| Formula | Symmetry | Theory | Interband ε2 (0.5 eV) | Interband ε2 (0.75 eV) | Interband ε2 (1 eV) | Interband ε2 (1.25 eV) | Interband ε2 (1.5 eV) | Interband ε2 (2 eV) |
|---|---|---|---|---|---|---|---|---|
| Ag2F3 | R-3c | r2SCAN | 15 | 4.0 | 2.4 | 0.75 | 0.85 | 1.2 |